Simulation summary

compound, symmetry, case, functional, surface energy γ [J/m²]
monoclinic BaBiBS4(20-1), #12, terminated by Ba over S, r2SCAN, 0.2
hexagonal Ce-Mg-Tl compound CeMgTl(10-10), #189, terminated by Ce over Tl, r2SCAN, 1.1
trigonal calcium zinc antimonide (CaZn2Sb2), #164, "(10-12) surface plane, terminated by half a plane of Ca over Zn", r2SCAN+rVV10, 0.7
monoclinic barium gallium bismuth phosphide (Ba2GaBiP), #11, "(001) surface plane, terminated by Ba over Bi", r2SCAN+rVV10, 0.5
Sr2IrSi3, Fmmm, "(111) surface, ending in 2 Si over 2 Sr", r2SCAN, 0.8
Sn4(C2O4)(PO4)2, P21/c, "(010) surface, ending in O (out of CO) over Sn, O (out of SnO), O, P, O, Sn (out of SnO), C (out of CO), 4 O, CO, Sn, SnO, O, O, P, P, O, O, SnO, Sn, CO and 4 O", r2SCAN, 0.3
La2HfVN5, Cmc21, "(010) surface, ending in N over N", r2SCAN, 1.1
monoclinic gadolinium aluminum germanide (Gd2AlGe2), #15, "(100) surface plane, terminated by Gd over Ge", r2SCAN, 1.0